Calculated properties

rev-vdW-DF2 on r2SCAN+rVV10 geometries gives the reaction Si-O + H2 → Si-H + H-O of one molecule with one Si-O bond in SiOₓ (amorphous, x = 1.5, cell formula Si44O66) (at one 1.65 Å bond picked for a low product, with the attacked Si bonded to 2 O and 2 Si, and the leaving O to 2 Si at an angle of 153° to the bond) (remark: not checked against measurements; the glass is a bond-switching model) an energy of the pre-reaction complex relative to the gas-phase molecule and the bare glass of 0.09 eV.